Computed values

crystal  space group  system  functional  remark  result
hydrogen-terminated Si(111) surface with one H atom bonded to each topmost Si  -  reaction Si-H* + Si2Cl6 → Si-Si(SiCl3)Cl2* + HCl (ligand exchange on a hydrogen-ended surface; SiCl3 = trichlorosilyl), 1.15 nm² supercell  HSE06-D3(BJ)//r2SCAN+rVV10  its k-points omit Γ, so the gap may be too wide  calculated pre-reaction bandgap of the thin slab with surface states included 1.85 eV; position of the slab's highest filled level on the vacuum scale prior to the reaction step -5.28 eV; slab LUMO energy relative to vacuum before the reaction step -3.43 eV; calculated band gap E_g of the thin slab with surface states at the transition-state geometry 1.83 eV; calculated thin-slab E_g including surface states after reaction and desorption of any gaseous byproduct 1.85 eV; energy of the slab's highest occupied state with respect to vacuum after reaction and desorption of any gaseous byproduct -5.74 eV
gas-phase reaction GeCl2(NMe2)2 → GeCl2(NMe2) + NMe2  -  -  PBE0-D3(BJ)  not checked against measurements  bond dissociation enthalpy (BDE) at 298 K 274.5 kJ/mol; ΔS of reaction at T = 298 K and p = 1 bar 203 J/(mol K)
amorphous InGaZnO4  -  O atom (bonded to 2 In and 1 Ga at 1.91 to 2.10 Å), defect-free, quenched sample 1  HSE06 on r2SCAN geometries  such values missed their lab check; a learned potential made the glass  nuclear quadrupole coupling constant C_Q of ¹⁷O 5.25 MHz
cubic iridium  Fm-3m  free-standing (110) slab, 0.68 nm thick,, thickness: 5 atomic layers, adsorbate: O (ordered, top side only), coverage: 9.5 atoms/nm²  RPBE on rescaled r2SCAN geometries  not checked against measurements  E_ads per O atom (vs. ½ O2, negative = exothermic, ZPE excluded) -1.66 eV